Crystal	Symmetry	Functional	Remark	Mixing enthalpy with respect to C2 Al₅As₃Sb₂ and C2 Al₅P₃Sb₂ [meV per atom]
ordered AlAs₀.₂P₀.₄Sb₀.₄	P1	WC	doubtful: it includes the strain energy of another functional's geometry	0.585